## C2BiO3 [C2/m], neutral C monovacancy, 36-atom cell, from the pure elements
MACE-MPA-0+D3(BJ) (machine-learned potential) results
formation energy: 0.12 eV